Simulation summary

With r2SCAN+rVV10, we obtain for the etch step (*O)3Si(CH3) + HCl(g) → (*O)3SiCl + CH4(g) (HCl replacing CH3) on α-cristobalite SiO2(101) with 4.9 Si-CH3 per nm² (1.63 nm² cell) a highest occupied level of the slab (before the step, relative to vacuum) of -7.32 eV, a lowest unoccupied level of the slab (before the step, relative to vacuum) of -0.65 eV and a change in the cell's outward dipole (at the transition state, from the surface before the step) of -0.36 e Å.

Calculations on an inhibitor layer of bis(dimethylamino)dimethylsilane (bound by SiMe2(NMe2)2 + H* → SiC4H12N* + C2H7N) on Cu2O(100) with 5.6 bridging OH per nm² (a model of copper's native oxide) (1.43 nm² cell, 0.7 molecules per nm²) with r2SCAN+rVV10 yield a mean length of the Si-O bonds to the surface of 1.64 Å, a mean Bader charge of a molecule's largest adsorbed fragment of 0.84 e and a change in the cell's dipole moment from the uninhibited surface (positive if its positive end points outward) of 0.19 e Å.

Calculations on a Zn atom (neighbours O at 1.91, 2.03, 2.03 and 2.10 Å; H at 1.78 Å; nearest metal Zn at 2.93 Å; 1.78 Å from the defect) at interstitial H (charge 0; as H on metal; nearest metals Zn at 1.8 Å, Zn at 2.7 Å, Ga at 3.0 Å, Ga at 3.3 Å and Ga at 3.3 Å) in amorphous InGaZnO4 with LAK on r2SCAN geometries (remark: a learned potential made the glass; the isotropic part lacks core polarization; this form is never the stable one in HSE06) yield an isotropic ⁶⁷Zn hyperfine coupling of -40.0 MHz, a principal ⁶⁷Zn hyperfine value (smallest in size) of -18.6 MHz, a principal ⁶⁷Zn hyperfine value (middle in size) of -46.5 MHz and a principal ⁶⁷Zn hyperfine value (largest in size) of -54.9 MHz.

With r2SCAN ΔSCF, we obtain for the Au$_{\mathrm{i}}$ defect in beta-silicon nitride in P6$_3$/m (charge +1, atom: Au with 9 N at 2.37 to 2.86 Å and 3 Si at 2.74 Å, part of the defect) (remark: such values missed their lab check, which had only other elements; the frozen core may make Au's shifts too large) a core-level Au 4f binding-energy shift (relative to Au on Si's site at charge -3) of 2.82 eV, an initial-state part of the Au 4f shift (relative to Au on Si's site at charge -3) of 2.35 eV and a final-state (screening) part of the Au 4f shift (relative to Au on Si's site at charge -3) of 0.47 eV.

Calculations on the gas-phase dissociative electron attachment e⁻ + GaH2(OMe) → GaH2 + OCH3⁻ with B2GP-PLYP-D3(BJ)//ωB97X-D3(BJ) (remark: not checked against measurements) yield a thermochemical threshold energy at 0 K of 2.58 eV.

With HSE06, we obtain for F on O's site next to F on O's site in HfO2 in Pca21 (in its lowest form at each charge) (remark: not checked against measurements) a change in formation energy at a hydrostatic volume change of -1.5% (charge 0) of 46 meV, a change in formation energy at a hydrostatic volume change of +1.5% (charge 0) of -48 meV, a change in formation energy at -2% biaxial strain in the (001) plane (charge 0) of -82 meV, a change in formation energy at -1% strain under uniaxial stress along [100] (charge 0) of -6 meV and a change in formation energy at +1% strain under uniaxial stress along [100] (charge 0) of -3 meV.

With scalar-relativistic r2SCAN, we obtain for an isolated pair of neutral Cu and Ga atoms (lowest electronic state found, classical scattering by the repulsive part of the potential, by centre-of-mass energy) (remark: not checked against measurements) a momentum-transfer cross section (at 100 eV) of 3.57 Å², a momentum-transfer cross section (at 300 eV) of 2.27 Å², a momentum-transfer cross section (at 1000 eV) of 1.22 Å² and a momentum-transfer cross section (at 3000 eV) of 0.616 Å².

With HSE06, we obtain for the N$_{\mathrm{O}}$ defect in cubic yttrium oxide in Ia$\bar{3}$ (charge 0, spin 1/2, about C1 symmetry, nucleus: Y with 5 O at 2.22 to 2.33 Å and 1 N at 2.42 Å, 2.42 Å from the atom with the most spin) (remark: the isotropic part lacks core polarization) an isotropic ⁸⁹Y hyperfine coupling a of -27.9 MHz and an axial ⁸⁹Y hyperfine coupling b (A∥ = a + 2b) of -7.63 MHz.

With r2SCAN+rVV10, we obtain for tetragonal (P42/nmc) Hf0.5Zr0.5O2 with Gd on 6.25% of the cation sites and compensating vacancies on 1.56% of the O sites (clamped to the polar phase's (111) plane at -2% biaxial strain, in its own lowest orientation, one quasi-random Hf15Zr15Gd2O63 cell) (remark: this method missed its lab check; the tetragonal cell is distorted, and is tetragonal only on average) an energy relative to the polar Pca21 film of -5.1 meV per formula unit.

Calculations on the reaction Al(CH3CH(CH3)O)(CH3)2* → Al(CH3CH(CH3)O)(CH3)* + CH3* on Al-terminated γ-TiAl(110) with optB88-vdW//rev-vdW-DF2 (remark: this method puts whole depositions too far uphill) yield a reaction energy (each species adsorbed separately) of 0.03 eV.

With transition-state theory on r2SCAN+rVV10, we obtain for a Cu self-adatom on Cu(111) with 25 at.% Zn in the outermost layer (remark: not checked against measurements; the added element's arrangement is assumed) a rate per path of hopping in the easiest direction (25 °C) of 6.5e+08 s⁻¹, a rate per path of hopping in the easiest direction (100 °C) of 3.2e+09 s⁻¹, a rate per path of hopping in the easiest direction (250 °C) of 2e+10 s⁻¹ and a rate per path of hopping in the easiest direction (400 °C) of 5.6e+10 s⁻¹.

Calculations on the gas-phase dissociation ReO(NMe2)⁻ → Re(NMe2)⁻ + O with ωB97M-V//ωB97X-D3(BJ) (remark: not checked against measurements) yield a dissociation energy at 0 K of 7.34 eV.

With HSE06-D3//r2SCAN+rVV10, we obtain for SOCl$_2$ on a clean silicon (100) surface, p(2×2) reconstruction with asymmetric (buckled) dimers (molecular adsorbate, areal density 0.85 nm⁻²) (remark: the same calculation in r2SCAN+rVV10 missed its lab check; at best metastable, as a reacted form is lower in r2SCAN+rVV10; a bond of the surface opens) an adsorption energy (negative if bound) of -2.59 eV.

With PBE0-D3(BJ), we obtain for gaseous SnCl3(NMe2) a dipole moment of 2.88 D, a HOMO energy of -7.18 eV, a computed HOMO-LUMO gap of 4.82 eV, a zero-point energy of 224.5 kJ/mol, a standard entropy at 298 K of 442 J/(mol K) and a harmonic wavenumber of the strongest infrared band of 2990 cm-1.

With r²SCAN, we obtain for SnO2 (P42/mnm) with Br on 3.12% of the O sites (1.7×10²¹ cm⁻³) (periodic array of neutral dopants, at the undoped r2SCAN lattice, a competing form, site symmetry mm2) (remark: not checked against measurements) an energy relative to the preferred form with site symmetry m of 0.04 eV, a mean nearest-neighbor distance of Br of 2.449 Å, a shortest nearest-neighbor distance of Br of 2.415 Å, a longest nearest-neighbor distance of Br of 2.466 Å and a displacement of Br from the lattice site of 0.07 Å.

With B2GP-PLYP-D3(BJ)//ωB97X-D3(BJ), we obtain for the gas-phase dissociation NiCl2(NCMe) → NiCl(NCMe) + Cl (NCMe: acetonitrile) (remark: not checked against measurements) a bond dissociation energy at 0 K of 2.39 eV.